| compound | symmetry | case | theory | result | expt. |
|---|---|---|---|---|---|
| GeSi5 | Imm2 | at 2 GPa | HSE12s | calculated band gap 1.04 eV | - |
| trigonal RbKZrF6 | P312, no. 149 | - | PBEsol | shear modulus (VRH average) 7.78 GPa; E_Hill 20.23 GPa; second-order elastic constant C11 39.24 GPa; second-order elastic constant C12 22.79 GPa; second-order elastic constant C13 10.50 GPa | - |
| zinc-blende BeS | - | - | r²SCAN+D3(BJ) | E_f -1.27 eV atom⁻¹ | formation enthalpy = -56 kcal/mol (zincblende, 298.15 K, solution calorimetry) |
| rhombohedral HfMo2Si2C5 | R3m, no. 160 | - | PBEsol+DMFT | calculated band gap 0.00 eV | - |